Computed values

1. Σ89 (850)[001] symmetric tilt grain boundary in fcc Ir: PBEsol + Landauer transport (remark: the same calculation in r2SCAN missed its lab check) AR 0.500 fΩ m², mean reflection coefficient for electrons 50.7 %, conductance per area from the Landauer formula 1.014 ×10¹⁵ S/m²
2. Σ51 (117)[1-10] symmetric tilt grain boundary in rock-salt TiC: LAK + Landauer transport (remark: the same calculation in r2SCAN missed its lab check on pure metals' clean boundaries) AR 11.0 fΩ m², mean reflection coefficient for electrons 77.5 %, conductance per area from the Landauer formula 0.07061 ×10¹⁵ S/m²
3. the Σ25 (534)[11-2] symmetric tilt grain boundary in CsCl-type RuAl: PBEsol + Landauer transport (remark: the same calculation in r2SCAN missed its lab check on pure metals' clean boundaries; its magnetic state is unsure) AR 1.08 fΩ m², mean reflection coefficient for electrons 60.0 %, conductance per area from the Landauer formula 0.5532 ×10¹⁵ S/m²
4. CsCl-type NiAl(110)/12.1 C atoms per nm²/CsCl-type NiAl(110) junction, listed from the bottom up, close-packed rows parallel: r2SCAN + Landauer transport (remark: this method missed its lab check on sharp joins of pure metals; an idealized interface) AR 1.38 fΩ m², mean reflection coefficient for electrons 58.7 %, conductance per area from the Landauer formula 0.4241 ×10¹⁵ S/m²
5. the Σ51 (551)[1-10] symmetric tilt grain boundary in fluorite NiSi2: r2SCAN + Landauer transport (remark: this method missed its lab check on pure metals' clean boundaries; may not be converged) AR 1.89 fΩ m², mean reflection coefficient for electrons 50.9 %, conductance per area from the Landauer formula 0.2688 ×10¹⁵ S/m²
6. the Σ5 (001) twist grain boundary in L12 Al3Sc: PBEsol + Landauer transport (remark: the same calculation in r2SCAN missed its lab check on pure metals' clean boundaries) AR 1.74 fΩ m², mean reflection coefficient for electrons 50.4 %, conductance per area from the Landauer formula 0.2886 ×10¹⁵ S/m²
7. Σ3 (110) twist grain boundary in bcc W: r2SCAN + Landauer transport (remark: this method missed its lab check; may not be converged) AR 1.48 fΩ m², mean reflection coefficient for electrons 54.4 %, conductance per area from the Landauer formula 0.3669 ×10¹⁵ S/m²
8. Σ41 (338)[1-10] symmetric tilt grain boundary in bcc Ta: LAK + Landauer transport (remark: the same calculation in r2SCAN missed its lab check; may depend on the cell's size) AR 0.852 fΩ m², mean reflection coefficient for electrons 58.5 %, conductance per area from the Landauer formula 0.6866 ×10¹⁵ S/m²
9. asymmetric [110] tilt grain boundary in fcc Cu with misorientation angle 90.0° and boundary planes (-1 1 0)/(0 0 -1): PBEsol + Landauer transport (remark: the same calculation in r2SCAN missed its lab check) AR 0.167 fΩ m², mean electron reflectance with the (-1 1 0) grain as the incident side 17.9 %, mean electron reflectance with the (0 0 -1) grain as the incident side 14.1 %, conductance per area from the Landauer formula 0.9583 ×10¹⁵ S/m²
10. the (21-31) twin boundary in hcp Re: LAK + Landauer transport (remark: the same calculation in r2SCAN missed its lab check) AR 1.77 fΩ m², mean reflection coefficient for electrons 64.9 %, conductance per area from the Landauer formula 0.3666 ×10¹⁵ S/m²
11. (213) twin boundary in θ-CuAl2: r2SCAN + Landauer transport (remark: this method missed its lab check on pure metals' clean boundaries; may include another fault beside the boundary) AR 0.652 fΩ m², mean reflection coefficient for electrons 39.3 %, conductance per area from the Landauer formula 0.6027 ×10¹⁵ S/m²
12. asymmetric [111] tilt grain boundary in fcc Rh with misorientation angle 56.4° and boundary planes (-5 9 -4)/(-18 7 11): PBEsol + Landauer transport (remark: the same calculation in r2SCAN missed its lab check; may depend on the cell's size; a form of nearly equal energy has another resistance; may not be converged) AR 0.422 fΩ m², mean electron reflectance with the (-5 9 -4) grain as the incident side 49.1 %, mean electron reflectance with the (-18 7 11) grain as the incident side 49.5 %, conductance per area from the Landauer formula 1.168 ×10¹⁵ S/m²
13. antiphase boundary on (1 0 0) with displacement vector 1/3[0 0 1] in C11b MoSi2: PBEsol + Landauer transport (remark: the same calculation in r2SCAN missed its lab check on pure metals' clean boundaries; sensitive to the cell, as the crystal has few channels) AR 9.25 fΩ m², mean reflection coefficient for electrons 51.8 %, conductance per area from the Landauer formula 0.05604 ×10¹⁵ S/m²
14. fcc-Cu(111)/bcc-Ta(110) (7 ML)/fcc-Cu(111) junction, listed from the bottom up, matched at 14:10:14 surface cells, strained by up to 2.1%, each crystal's close-packed rows turned from the last one's by 9° then 9°, the two leads aligned: LAK + Landauer transport (remark: the same calculation in r2SCAN missed its lab check on sharp joins of pure metals; an idealized interface) AR 1.70 fΩ m², mean reflection coefficient for electrons 65.6 %, conductance per area from the Landauer formula 0.3846 ×10¹⁵ S/m²
15. CsCl-type NiAl(110) / 4 atomic planes of Mo2N (fcc metal with ordered N in half of its octahedral holes)(001) / CsCl-type NiAl(110) junction, listed from the bottom up, matched at 3:2:3 surface cells, strained by up to 3.2%, each crystal's close-packed rows turned from the last one's by 11° then 11°: r2SCAN + Landauer transport (remark: this method missed its lab check on sharp joins of pure metals; an idealized interface) AR 3.28 fΩ m², mean reflection coefficient for electrons 77.0 %, conductance per area from the Landauer formula 0.2350 ×10¹⁵ S/m²
16. the (31-44) twin boundary in WC-type WC: PBEsol + Landauer transport (remark: the same calculation in r2SCAN missed its lab check on pure metals' clean boundaries) AR 5.38 fΩ m², mean reflection coefficient for electrons 61.9 %, conductance per area from the Landauer formula 0.1150 ×10¹⁵ S/m²